Simulation summary

Compound & Space group & Functional & Formation energy [eV/atom] \\
\hline
Cs6OTe2 & P-3m1 & SevenNet-l3i5 (machine-learned potential) & -1.02 \\
monoclinic BiInPTl & Cc & HSE06 & 0.02 \\